DFT results

Calculations on Sb-doped polar orthorhombic HfO2 (Pca2₁) with Sb on 18.8% of cation sites and charge-compensating vacancies on 4.69% of O sites (zero stress, single Hf26Sb6O61 SQS cell, homogeneous polarization switching with polar and spacer layers interchanged) with PBEsol (remark: not checked against measurements; another path to the same state is lower) yield a switching barrier of 50.8 meV per formula unit.

With LAK on r2SCAN geometries, we obtain for a Zn atom (bonded to 4 O; 3.44 Å from the defect) at an O vacancy (charge +2; the missing O was bonded to 1 In, 2 Ga and 1 Zn; nearest metals In at 2.2 Å, Zn at 2.4 Å, Ga at 2.5 Å, Ga at 2.8 Å and In at 3.1 Å) in InGaZnO4 (amorphous, quench rate = 3 K/ps) (remark: such values missed their lab check; a learned potential made the glass; the sign means little, as η is near 1) a quadrupole coupling C_Q of ⁶⁷Zn of 32.0 MHz.

Calculations on the etch step (*Si)3SiBr + HF(g) → (*Si)3SiF + HBr(g) (HF replacing Br) on (111) surface of silicon with every outermost atom terminated by a single bromine atom (supercell cross-section 1.15 nm²) with RPBE//r2SCAN+rVV10 (remark: not checked against measurements) yield an adsorption energy before reaction (negative if bound) of -0.01 eV, a reaction energy (from the separated reactants to the separated products) of -0.50 eV, a reaction energy (from the separated reactants to the adsorbed products, before desorption) of -0.50 eV and a desorption energy of the gaseous product of 0.00 eV.

Calculations on SiCl(CH3)3 adsorbed on Ru(0001) with rev-vdW-DF2 (remark: this method missed its lab check) yield an adsorption energy (negative if bound) of -0.70 eV and a formation energy (against CH4(g), SiH4(g), HCl(g) and H2(g)) of -1.05 eV.

With HSE06-D3(BJ)//r2SCAN+rVV10, we obtain for the etch step (*O)2SiF2 + H(g) → (*O)SiHF2 + *O• (H• breaking the Si-O back bond, from the Si side) on a-SiO2 with 4.1 F atoms/nm² (site with one Si initially coordinated to two F (1.56, 1.58 Å) and two O (1.60, 1.61 Å), cleavage of its 1.60 Å bond, 1.45 nm² surface cell) (remark: not checked against measurements; one patch of a glass that a learned potential made; one site of one small amorphous model; the surface is metastable, as it has a lower form) an adsorption energy before reaction (negative if bound) of -0.01 eV and a reaction energy (from the separated reactants to the product) of 1.95 eV.

With ωB97M-V//ωB97X-D3(BJ), we obtain for CF3CH2⁻(g) → CF3⁻(g) + CH2(g) (parent molecule: 2,2,2-trifluoroethyl radical) (remark: not checked against measurements) a dissociation energy at 0 K of 4.29 eV.

Calculations on Pt1 Sn4 in Ccce (r²SCAN geometry, c < a < b setting) with LAK + Boltzmann transport with a constant mean free path (remark: the same calculation in r2SCAN missed its lab check) yield an apparent carrier density from the size of the mean Hall coefficient at 295 K of 1.17 ×10²² cm⁻³ and a Hall mobility at 295 K per nm of mean free path of 1.87 cm²/(V s).

With r2SCAN+rVV10, we obtain for the clean RuO2(110) surface with an adsorbed Ir_5 cluster (adsorbed without reacting with the surface) (remark: this method missed its lab check; the slab's magnetism may be an artefact) an energy of the heaped or upright form less the flat-lying form of -0.98 eV.

Calculations on O vacancy with added N near the amorphous Al2O3/amorphous InGa3Zn2O8 interface (at a depth of 0.4 Å in amorphous Al2O3 from interface 2) with HSE06 (remark: one site in one model; one charge is only metastable; includes a wider rearrangement of the stack; this method missed its lab check) yield a transition level above valence band of amorphous InGa3Zn2O8 (+1/0) of 3.54 eV.

Calculations on Al(N(CH3)3)* → Al* + N(CH3)3* on Al/Ni-terminated NiAl(110) with rev-vdW-DF2 (remark: this method missed its lab check) yield an activation barrier from the adsorbed reactant of 0.97 eV.

Calculations on the reaction O-Hf(NMe2)3* → O-Hf(NMe2)(NMeCH2)* + HNMe2 (hydrogen transfer between ligands; following O-H* + Hf(NMe2)4 → O-Hf(NMe2)3* + HNMe2; the grafted Hf is bonded to two O of the surface) on hydroxylated monoclinic HfO2(-111), with 2.3 terminal OH and 2.3 bridging OH per nm² (1.31 nm² cell) with rev-vdW-DF2//r2SCAN+rVV10 (remark: not checked against measurements) yield an activation barrier of 1.55 eV, a reverse barrier (from the adsorbed products) of 0.51 eV and an overall barrier (largest rise from any state to a later one, desorption included) of 2.23 eV.

With rev-vdW-DF2, we obtain for Al2Me6 adsorbed on bare Cu(111) (intact molecule, surface coverage 1.14 nm^-2) (remark: the same calculation in r2SCAN+rVV10 missed its lab check) an adsorption energy (negative if bound) of -0.58 eV.

With r2SCAN+rVV10, we obtain for tetragonal (P42/nmc) HfO2:Gd with Gd at a cation-site fraction of 12.5% and compensating V_O at an O-site fraction of 3.12% (no applied stress, one SQS realization with cell contents Hf28Gd4O62) (remark: not checked against measurements; the tetragonal cell is distorted, and is tetragonal only on average; the cell is held, and may deform if free) a mean optical permittivity of 4.66.

With r2SCAN, we obtain for the 24 Zn atoms in amorphous 3:1:2 indium-gallium-zinc oxide (pristine, quenched model 5) (remark: not checked against measurements; a learned potential made the glass) a mean initial-state Zn 1s binding-energy shift (of the 20 bonded to 4 O, relative to the mean of all) of 0.04 eV and a mean initial-state Zn 1s binding-energy shift (of the 3 bonded to 5 O, relative to the mean of all) of -0.13 eV.

With ωB97M(2)//PBE0-D3(BJ), we obtain for the gas-phase reaction AsH2(NHtBu) → AsH2 + NHtBu (remark: not checked against measurements) a bond dissociation enthalpy at 298 K of 256.1 kJ/mol.

With PBEsol on HSE06 geometries, we obtain for Fe_Si in N2 O1 Si2 in Cmc2_1 (charge +1, spin 3/2, about C1 symmetry, nucleus: N with 2 Si at 1.74 to 1.76 Å and 1 Fe at 1.80 Å, 1.8 Å from the atom with the most spin) (remark: the ground state is unsure) an isotropic ¹⁴N hyperfine coupling a of 0.11 MHz, an axial ¹⁴N hyperfine coupling b (A∥ = a + 2b) of 2.93 MHz and a net spin on the atom (in its Voronoi cell) of 0.160 electrons.

Calculations on diffusion of the Ru self-interstitial along the coincidence interface of RuAl(110) with Ti(0001) (matched at 10:18 surface cells, rotated by 5.3°, Ti strained by -2.2% and -4.2%) with r2SCAN (remark: this method missed its lab check; an idealized interface) yield a segregation energy from the same defect in bulk RuAl (negative if bound) of -4.32 eV.

With binary-encounter-Bethe (BEB) theory on Hartree-Fock orbitals with an ωB97M-V threshold, we obtain for gaseous BCl2(OH) (name: dichloro(hydroxy)borane) (remark: not checked against measurements) a total electron-impact ionization cross section at 12 eV of 0.0263 Å², a total electron-impact ionization cross section at 15 eV of 0.725 Å², a total electron-impact ionization cross section at 20 eV of 2.67 Å², a total electron-impact ionization cross section at 30 eV of 5.66 Å², a total electron-impact ionization cross section at 50 eV of 8.30 Å² and a total electron-impact ionization cross section at 70 eV of 8.96 Å².

Calculations on the reaction Mg* + 2 Cl* + NH3(g) → Mg vacancy + MgCl(NH2)(g) + HCl(g) at a top Mg atom (originally bonded to 5 Cl) on MgCl2 (10-14) (1.56 nm^2 surface supercell) with HSE06-D3(BJ)//r2SCAN+rVV10 (remark: r2SCAN+rVV10 missed its lab check on which materials etch) yield an overall reaction energy per atom removed of 4.99 eV.

With r2SCAN+rVV10, we obtain for F on S's site in free-standing monolayer 2H-MoS2 (remark: such values missed their lab check) a transition level above valence band (+1/0) of 0.93 eV, a transition level below conduction band (+1/0) of 0.84 eV, a transition level relative to the vacuum level (+1/0) of -5.23 eV, a transition level above valence band (0/-1) of 2.02 eV, a transition level below conduction band (0/-1) of -0.25 eV and a transition level relative to the vacuum level (0/-1) of -4.14 eV.

With RPBE//rev-vdW-DF2, we obtain for an adsorption layer of CO on the (021) facet of TiSi2 (C49 phase, silicon termination, cell edges a < c < b) (cell cross-section 1.36 nm^2) (remark: not checked against measurements) a mean adsorption energy per adsorbate (negative if bound) (0.7 per nm²) of -0.69 eV, a mean adsorption energy per adsorbate (negative if bound) (2.2 per nm²) of -0.69 eV, a mean adsorption energy per adsorbate (negative if bound) (3.7 per nm²) of -0.70 eV, a mean adsorption energy per adsorbate (negative if bound) (5.9 per nm²) of -0.66 eV, a mean adsorption energy per adsorbate (negative if bound) (7.4 per nm²) of -0.64 eV and a mean adsorption energy per adsorbate (negative if bound) (9.6 per nm²) of -0.45 eV.

Calculations on Ge on N's site in wurtzite GaN in P63mc (charge +1, spin 1, about C3v symmetry, nucleus: Ga with 4 N at 1.96 Å, 3.31 Å from the atom with the most spin) with PBEsol on HSE06 geometries (remark: the isotropic part lacks core polarization) yield an isotropic ⁶⁹Ga hyperfine coupling a of -9.27 MHz and an axial ⁶⁹Ga hyperfine coupling b (A∥ = a + 2b) of -0.30 MHz.

Calculations on Y2 Zn17 in R-3m (geometry optimized at the r²SCAN level) with r2SCAN with spin–orbit coupling yield a mean Fermi velocity of 7.86 ×10⁵ m/s.

Calculations on MoO2Cl2 adsorbed on a full inhibitor layer of benzenethiol (bound by PhSH → C6H5S* + ½ H2; 2.8 per nm²) on clean TiN(100) surface (simulation cell cross-section 1.78 nm²) with r2SCAN+rVV10 (remark: not checked against measurements) yield a molecular adsorption energy (negative if bound) of -1.56 eV.